We ran r²SCAN+rVV10 on the etch step (*O)2SiCl2 + HCl(g) → (*O)SiCl3 + *OH (HCl breaking the Si-O back bond; once the site has reacted with 1 HCl) on (101) surface of α-cristobalite SiO₂ with a single-silanol density of 4.9 nm⁻² (1.63 nm² cell) and found that its zero-point correction to the activation barrier (from the adsorbed state) is 0.01 eV, its zero-point correction to the transition-state energy (relative to the separated reactants) is 0.07 eV, its zero-point correction to the adsorption energy before reaction is 0.06 eV and its zero-point correction to the reaction energy (from the separated reactants to the product) is 0.13 eV.
When vacancy-assisted vanadium migration in AlIr (No. 221) (on Al's site, paired with a vacancy of Al) is calculated with r2SCAN (remark: this method missed its lab check; the ideal crystal is unstable in this method), the activation energy of diffusion at a fixed vacancy concentration is 3.57 eV.
When interstitial O in amorphous In-Ga-Zn oxide (In:Ga:Zn = 2:3:1) (at a site where it rests at charge 0 as a peroxide ion, with O bonded to Ga at 2.09 Å, In at 2.26 Å, In at 2.42 Å, and O bonded to In at 2.18 Å, In at 2.28 Å, Fermi level at the conduction band minimum, against ½O2) is calculated with HISS (remark: a learned potential made the glass; not checked against measurements, and a related check on crystals missed; one site in one model), the formation energy (charge 0) is 0.90 eV.
We ran DD-PBE0 on HSE06 geometries on a nearest-neighbor C_O–Sr_Zr pair in monoclinic O₂Zr (charge -1, spin 1/2, on the O site with 3 Zr at a mean 2.09 Å, about C1 symmetry, nucleus: Zr with 7 O at 2.05 to 2.27 Å, 3.13 Å from the atom with the most spin) (remark: the isotropic part is numerically unsure by about 3 MHz; the isotropic part lacks core polarization) and found that its isotropic ⁹¹Zr hyperfine coupling a is -15.3 MHz.
We ran RPBE on rescaled rev-vdW-DF2 geometries on oxygen diffusion from below toward the Ru(0001) surface (the most weakly bound atom of an adsorbed layer of 10.5 O atoms/nm² (6 per cell), with the others left on the surface, from its most stable site up to 2.15 Å deep to that on the surface) (remark: not checked against measurements) and found that its overall barrier (without zero-point energy) is 1.29 eV.
When the aqueous cleavage of the Si-O bond of SiF3-OAl(OH)3⁻ (a cluster model of a silicate of Al) by HF2⁻ (3 further explicit waters, etchant at 1 mol/L, associative path) is calculated with r²SCAN-D4/SMD//B3LYP-D4 (remark: this method missed its lab check; continuum solvation is poor at so high a charge; includes the metal's uptake of water; the metal may hold too few waters; forms with a further bridge, which can be much lower, were left out), the Gibbs energy of the third intermediate relative to the separated reactants (adduct, 25 °C) is -3.4 kJ/mol, the Gibbs energy of the fourth transition state relative to the separated reactants (Si-O breaks, 25 °C) is 20.7 kJ/mol and the Gibbs energy of the product complex relative to the separated reactants (25 °C) is -26.2 kJ/mol.
When a wurtzite Al₀.₆₇Sc₀.₃₃N(0001) thin-film capacitor with its top and bottom Mo(110) electrodes shorted together (8 cation planes thick, ordered alloy with zigzag chains of the rarer cation, bcc Mo strained to fit the film, abrupt single-domain model, with 1/3 H added for each outermost cation at its top interface, at the top electrode) is calculated with r²SCAN+rVV10 (remark: this method missed its lab check; includes any change in the interface's bonding), the change in the electron barrier on polarization switching (pointing away from the electrode minus toward it) is -0.30 eV and the effective screening length is -0.012 Å.
We ran HISS on Mg on Ga's site next to a vacancy of N in wurtzite GaN (P63mc) (net spin 1 μB at charge +1 and 0 μB at charge 0) (remark: one charge is never the lowest (negative U); such barriers missed their lab check, and real ones can be far lower) and found that its classical capture barrier from the configuration-coordinate curves (electron capture at charge +1) is 0.81 eV, its Marcus capture barrier (electron capture at charge +1) is 0.79 eV and its Marcus capture barrier (hole capture at charge 0) is 0.01 eV.
When oxygen vacancy (V_O) in a-Ga₂O₃ (180-atom sample no. 6) is calculated with DD-PBE0 + transition-state theory with r²SCAN prefactors (remark: a learned potential made the glass; not checked against measurements; corrected for the glass's own relaxation), the log10 of the diffusivity's Arrhenius prefactor in cm²/s (charge +2, 100 to 400 °C) is -0.9.
We ran r²SCAN with semicore states on an O atom (bonded to 2 In and 1 Ga at 1.84 to 2.25 Å) in amorphous In-Ga oxide (In:Ga = 3:1) (defect-free, quenched sample 6) (remark: such values missed their lab check; a learned potential made the glass) and found that its quadrupole coupling C_Q of ¹⁷O is 4.40 MHz.
When nickel at the [11̄0] tilt Σ11 (332) symmetric coincidence-site-lattice grain boundary in FCC Cu (one solute atom per 1.20 nm²) is calculated with PBEsol (remark: the same calculation in r2SCAN missed its lab check), the segregation energy from a substitutional site in bulk Cu (negative if bound) (most stable site) is 0.00 eV.
We ran r2SCAN on Ag₃Sn (No. 59) (D0a structure, axes b < c < a, in tension along [100], other stresses relaxed) and found that its distance between the Ag-Ag neighbours that the load stretches most (at 0% tensile strain) is 3.013 Å, its distance between the Ag-Ag neighbours that the load stretches most (at 1% tensile strain) is 3.043 Å, its distance between the Ag-Ag neighbours that the load stretches most (at 2.5% tensile strain) is 3.089 Å, its distance between the Ag-Ag neighbours that the load stretches most (at 5% tensile strain) is 3.166 Å, its distance between the Ag-Ag neighbours that the load stretches most (at 7.5% tensile strain) is 3.244 Å and its distance between the Ag-Ag neighbours that the load stretches most (at 8.8% tensile strain) is 3.284 Å.